1. Be(SCN)$_{2}$ [P-4m2, No. 115]: r2SCAN+rVV10 net magnetization 0.00 μB/atom
2. Ga$_{2}$HfTaN$_{5}$ [Pca2$_{1}$, No. 29]: r2SCAN ρ 8.59 g/cm^3, E$_{compound}$ − E$_{competing}$ phases 93 meV atom⁻¹, E$_{coh}$ per atom 5.94 eV atom⁻¹
3. BaCaSi [Pnma, No. 62]: LAK formation energy -0.45 eV atom⁻¹
4. ScMoSbO$_{6}$ [Cmmm, No. 65]: r2SCAN+rVV10 calculated energy gap 0.33 eV
5. Cu$_{2}$Ge$_{2}$O$_{5}$ [Pnma, No. 62]: r2SCAN volume 16.1 A^3/atom
6. Li$_{2}$Co$_{2}$Rh$_{2}$Ga$_{5}$ [Cmcm, No. 63]: r2SCAN modulus of rigidity (G) 45 GPa, Young's modulus 121 GPa
7. RuRe2O6 [P321]: r2SCAN net magnetization 0.02 μB/atom
8. PrB2O4Cl [P-1]: r2SCAN+rVV10 ρ 4.16 g/cm^3, E$_{compound}$ − E$_{competing}$ phases 7 meV atom⁻¹
9. Sr$_{2}$AgHgSnSb [P3m1, No. 156]: r2SCAN+rVV10 net magnetization 0.00 μB/atom
10. Cr3Co7Ga6 [P4/mmm]: r2SCAN formation energy -0.10 eV atom⁻¹
11. Ta2OsIr [P4/mmm]: PBEsol ρ 19.64 g/cm^3, E$_{compound}$ − E$_{competing}$ phases 69 meV atom⁻¹, Fermi-level density of states 0.90 per eV per atom
12. FeNi$_{5}$Ge$_{2}$(101) slab [I4$_{1}$/amd, No. 141]: r2SCAN γ$_{surf}$ 1.74 J/m²